Simulation summary

1. CaO4Cl2, neutral Cl vacancy in a sheet, 28-atom cell: r2SCAN+rVV10 net spin magnetic moment per cell 1 Bohr magnetons, largest atomic spin magnetic moment 0.345 Bohr magnetons
2. Si2GeSn (space group P1): HSE06 hybrid DFT calculated largest spacing between adjacent energy levels near the Fermi level 0.340 eV, calculated gap between the highest occupied and lowest unoccupied levels 0.340 eV
3. AuTi, (100) thin film, roughly 14 angstroms thick: r2SCAN meta-GGA calculated band gap Eg 0.00 eV
4. IrAgBi2O8 (space group P2/m), neutral O vacancy (site 2 of 3), 24-atom cell, from the pure elements: MACE-MPA-0 (machine-learned potential) (remark: doubtful) E_f 1.21 eV
5. orthorhombic Pd3Te2 (space group Ibam, no. 72), (010) face, film thickness 10.9 Å: r2SCAN meta-GGA workfunction 4.69 eV
6. rhombohedral NiTi3S6 (space group R-3, no. 148), (11-20) face, film thickness 11.5 Å: r2SCAN meta-GGA workfunction 5.50 eV
7. orthorhombic TiWNb2O8 (space group Cmmm, no. 65), (100) face, film thickness 6.8 Å: DFT (PBEsol) γ_surf 0.82 J/m^2
8. orthorhombic Nb3HfCN2 (space group Imm2, no. 44): HSE06 hybrid DFT (remark: doubtful: it includes the strain energy of another functional's geometry) ΔEf -1.07 eV atom⁻¹
9. trigonal Al2Ga2AsSb3 (space group P3m1, no. 156), neutral vacant Sb site (VSb) (next to 1 Al and 3 Ga), 32-atom cell, chemical potentials of the pure elements: PET-OMat-S (machine-learned potential) (remark: doubtful) E_f 2.66 eV
10. trigonal InB2P2As (space group P3m1, no. 156), Se at the As position (SeAs), site fraction 1/4: r2SCAN meta-GGA density of states within about 0.4 eV of the Fermi energy 0.179 states/eV per atom
11. Nb4CoAs (space group P4/mcc): WC density of states within about 0.4 eV of the Fermi energy 0.838 states/eV per atom
12. monoclinic Ag5AuY6 (space group P2/m, no. 10), Zn at the Au position (ZnAu), site fraction 1/4: SevenNet-0 (machine-learned potential) substitution energy E_sub 1.03 eV
13. hexagonal SnTi4C2P (space group P-6m2, no. 187), (11-20) face, film thickness 7.9 Å: PET-OMat-S (machine-learned potential) γ_surf 2.08 J/m^2
14. Mn2PbBr6, I at the Br position (IBr) (next to 3 Mn) in a sheet, site fraction 1/18: BEEF-vdW electron affinity χ 4.57 eV
15. Cu3Au-type Cu3Pt, Fe at the Pt position (FePt), site fraction 1/8: HSE06 hybrid DFT density of states within about 0.4 eV of the Fermi energy 0.233 states/eV per atom, spin polarisation of the electronic states near the Fermi level -15.35 %, net spin magnetic moment per cell 3.646 Bohr magnetons, largest atomic spin magnetic moment 3.414 Bohr magnetons
16. Ti3ZnAl2 (space group P4/mmm), (101) surface, 10.8 Å film: PET-OMat-S (machine-learned potential) γ_surf 1.85 J/m^2